First-principles data

β-Si3N4(0001) with 6.0 surface NH2 and 6.0 surface NH species per square nanometre, reaction N-H* + Sb(NMe2)3 → N-Sb(NMe2)2* + HNMe2 (first ligand exchange), slab model with a 1.50 nm² lateral cell by ωB97M-V//r²SCAN+rVV10 with a CCSD(T) cluster correction (remark: r2SCAN+rVV10 missed its lab check on barriers; includes a rearrangement after desorption) => ΔE‡_overall, largest rise from any state to a subsequent one, desorption step included 1.02 eV
amorphous AlOF, ligand transfer F* + AlCl3 → Cl* + AlFCl2, which hands Cl to a top Al atom (originally bonded to 4 F and 2 O), 1.39 nm² cell by rev-vdW-DF2//r²SCAN+rVV10 (remark: r2SCAN+rVV10 missed its lab check on barriers; a higher saddle may lie on the way; a more strongly bound state lies off this path; one site of one small amorphous model; the saddle covers only part of the step; the saddle may be that of another motion; the starting site has a lower form) => max_(i<j) (Ej − Ei) along the reaction path, including desorption 1.53 eV
LaF3(0001) surface, ligand transfer F* + BCl3 → Cl* + BFCl2, which hands Cl to a top La atom (originally bonded to 9 F), periodic surface cell, 1.33 nm² in area by ωB97M-V//r²SCAN+rVV10 (remark: r2SCAN+rVV10 missed its lab check on barriers; a more strongly bound state lies off this path) => max_(i<j) (Ej − Ei) along the reaction path, including desorption 0.57 eV
bare monoclinic ZrO2(-111), etch step *OH + *OH → *O + H2O(g) (H2O forming from OH and a neighbouring OH; once the site has reacted with 2 HF), 1.33 nm² cell by RPBE//r²SCAN+rVV10 (remark: not checked against measurements; a better way to the gas may need less; the initial surface may have a lower form) => max_(i<j) (Ej − Ei) along the reaction path, including desorption 1.83 eV
ZnF2(110) with one added ZnF2 unit, ligand transfer F* + SiCl4 → Cl* + SiFCl3, which hands Cl to the added Zn atom (originally bonded to 5 F), 1.65 nm² cell by r²SCAN+rVV10 (remark: this method missed its lab check on barriers; a barrierless path may exist; the product has a lower form) => max_(i<j) (Ej − Ei) along the reaction path, including desorption 0.87 eV
θ-TaN(0001) terminated by a full layer of NH at the sites of the next N layer, reaction N-H* + Ta(NtBu)(NEtMe)3 → N-Ta(NtBu)(NEtMe)2* + HNEtMe (first ligand exchange), slab model with a 0.89 nm² lateral cell by r²SCAN+rVV10 (remark: this method missed its lab check on barriers; a higher saddle may lie on the way; crowded by its periodic images; includes a rearrangement after desorption; its electronic state is in doubt) => ΔE‡_overall, largest rise from any state to a subsequent one, desorption step included 1.19 eV
hydroxylated wurtzite ZnO(0001), with 5.6 bridging OH per nm², reaction OH* + H2S → SH* + H2O (surface group's replacement), 1.08 nm² cell by rev-vdW-DF2//r²SCAN+rVV10 (remark: not checked against measurements; a barrierless path may exist; a higher saddle may lie on the way; other bonds change too; the polar slab has an unscreened field; the product isn't quite the equation's; the saddle covers only a later part of the step) => ΔE‡_overall, largest rise from any state to a subsequent one, desorption step included 0.86 eV
S diffusion toward the bulk at the Ru(10-10) surface, 1.4 S/nm², surface → subsurface (2.15–4.3 Å), most stable sites by r²SCAN+rVV10 on rescaled rev-vdW-DF2 geometries (remark: not checked against measurements; the saddle leads to a state with a displaced host atom) => Ea (overall, without ZPE) 6.85 eV